Calculated properties

Compound  System  Method  Remark  Lowest deposition temperature within the ALD window, scanned from 50 to 400 °C [°C]
thermal ALD of Ru on Ru(0001) using Ru(acac)2(CO)$_{2}$ and HCOOH  doses: 10 Pa for 2 s then 100 Pa for 10 s, with 5 s purges, acac: acetylacetonate  a mean-field microkinetic model on optB88-vdW//rev-vdW-DF2 (worse than guessing on published processes)  this model missed its lab check; the model has no sink for the precursor's carbon, so any that stays limits growth  350
thermal ALD of Ir on Ir(100) from Ir(C2H4)2(acac), then H2O  doses: 10 Pa for 2 s then 100 Pa for 10 s, with 5 s purges, acac: acetylacetonate  a mean-field microkinetic model on optB88-vdW//rev-vdW-DF2 (worse than guessing on published processes)  this model missed its lab check; the precursor already loosens a ligand as it lands; the model has no sink for the precursor's carbon, so any that stays limits growth  200